Simulation summary

A Pt substitutional on Al in InAl₃P₄ (space group P-43m) (chemically ordered alloy) was studied in r2SCAN meta-GGA, where its Bader charge of the Pt atom (defect charge +2) equals -0.23 e, its Bader charge of the Pt atom (defect charge +1) equals -0.24 e, its Bader charge of the Pt atom (defect charge 0) equals -0.25 e and its Bader charge of the Pt atom (defect charge -2) equals -0.39 e.